{"formula": "Bi₂O₂Se", "sg": "I4/mmm", "case": "neutral O self-interstitial (Oᵢ), 25-atom cell, from the pure elements", "xc": "SevenNet-0 (machine-learned potential)", "defect formation energy [eV]": -0.50}
{"formula": "ZrTa3Si2", "sg": "Pmc21", "case": "neutral Zr-on-Ta antisite (next to 4 Si, 7 Ta and 4 Zr), 24-atom cell, from the pure elements", "xc": "DFT-PBE", "defect formation energy [eV]": -0.30}
{"formula": "BeGeAsP", "sg": "Pm", "case": "neutral Ge self-interstitial (Geᵢ), 32-atom cell, from the pure elements", "xc": "DFT-PBEsol", "remark": "doubtful: it includes the strain energy of another functional's geometry", "defect formation energy [eV]": 2.40}
{"formula": "W₂MoSi₆", "sg": "C2/m", "case": "neutral missing Si atom (VSi) (next to 2 Mo, 5 Si and 3 W), 27-atom cell, from the pure elements", "xc": "DFT-PBEsol", "defect formation energy [eV]": 3.05}